{"compound": "hexagonal Pt₂In", "space_group": "P6₃/mmc", "system": "ε_biax = +2% in the (0001) plane, all other strains zero", "method": "MACE-MPA-0 (machine-learned potential)", "energy relative to the unstrained cell [meV/atom]": 16.76, "mean in-plane stress, positive in tension [GPa]": 7.234}
{"compound": "tetragonal KGaGeO₄", "space_group": "I-4", "system": "under uniaxial strain of -1% in the [110] direction", "method": "CHGNet 0.3.0 (machine-learned potential)", "energy relative to the unstrained cell [meV/atom]": 0.235, "uniaxial stress, positive in tension [GPa]": -0.441}
{"compound": "rhombohedral InGaSSe", "space_group": "R3m", "system": "+0.8% (0001) biaxial strain", "method": "CHGNet 0.3.0+D3(BJ) (machine-learned potential)", "energy relative to the unstrained cell [meV/atom]": 0.490, "mean in-plane stress, positive in tension [GPa]": 0.401}
{"compound": "2H delafossite AgAlO₂", "system": "+3.6% shear deformation between [11-20] and [1-100]", "method": "PET-OMat-S (machine-learned potential)", "energy relative to the unstrained cell [meV/atom]": 4.726, "shear stress [GPa]": 3.683}
{"compound": "Cs2SiH6", "space_group": "Fm-3m", "system": "+2% uniaxial strain along [001], other dimensions held", "method": "r²SCAN", "energy relative to the unstrained cell [meV/atom]": 0.410, "uniaxial stress, positive in tension [GPa]": 0.555}
{"compound": "V2CoGa", "space_group": "Immm", "system": "+3.38% shear strain between [001] and [010]", "method": "MACE-MPA-0 (machine-learned potential)", "remark": "doubtful: it relaxed to a cell whose proportions differ from the given one's by over 8%", "energy relative to the unstrained cell [meV/atom]": 4.002, "shear stress [GPa]": 2.951}
{"compound": "tetragonal VMoNi₈", "space_group": "P4/m", "system": "under uniaxial strain of -1.6% in the [100] direction", "method": "PET-OMat-S (machine-learned potential)", "energy relative to the unstrained cell [meV/atom]": 1.521, "uniaxial stress, positive in tension [GPa]": -2.607}
{"compound": "Hf2WS2Se4", "space_group": "P3m1", "system": "-1.2% uniaxial strain along [1-100]", "method": "rev-vdW-DF2", "energy relative to the unstrained cell [meV/atom]": 1.216, "uniaxial stress, positive in tension [GPa]": -1.376}
{"compound": "La2BiTe", "space_group": "Cmme", "system": "+0.75% biaxial strain in the (001) plane", "method": "PET-OMat-S (machine-learned potential)", "energy relative to the unstrained cell [meV/atom]": 1.033, "mean in-plane stress, positive in tension [GPa]": 0.607}
{"compound": "SrCd2As2", "space_group": "P-3m1", "system": "+1.6% uniaxial strain along [0001], other dimensions held", "method": "LDA", "energy relative to the unstrained cell [meV/atom]": 1.841, "uniaxial stress, positive in tension [GPa]": 1.494}
{"compound": "orthorhombic CdHg₄SeTe₄", "space_group": "Imm2", "system": "-2% (001) biaxial strain", "method": "r²SCANh", "energy relative to the unstrained cell [meV/atom]": 3.561, "mean in-plane stress, positive in tension [GPa]": -0.844}
{"compound": "HfSiO4", "space_group": "F-43m", "system": "-1.2% uniaxial strain along [110]", "method": "MACE-MPA-0 (machine-learned potential)", "energy relative to the unstrained cell [meV/atom]": 0.627, "uniaxial stress, positive in tension [GPa]": -0.705}
{"compound": "In3GaPAs3", "space_group": "P3m1", "system": "+0.75% biaxial strain in the (0001) plane", "method": "r²SCAN", "energy relative to the unstrained cell [meV/atom]": 1.202, "mean in-plane stress, positive in tension [GPa]": 1.002}
{"compound": "L21 Ni₂CuSn", "system": "under uniaxial strain of -0.75% in the [001] direction", "method": "SevenNet-l3i5 (machine-learned potential)", "energy relative to the unstrained cell [meV/atom]": -0.046, "uniaxial stress, positive in tension [GPa]": 0.140}
{"compound": "monoclinic NiPtAg₄Cu₁₀", "space_group": "Pm", "system": "under uniaxial strain of -3% in the [001] direction", "method": "SevenNet-l3i5 (machine-learned potential)", "energy relative to the unstrained cell [meV/atom]": 6.091, "uniaxial stress, positive in tension [GPa]": -4.751}
{"compound": "BaCaPb", "space_group": "Pnma", "system": "-0.5% biaxial strain in the (100) plane", "method": "PBEsol", "energy relative to the unstrained cell [meV/atom]": 0.400, "mean in-plane stress, positive in tension [GPa]": -0.280}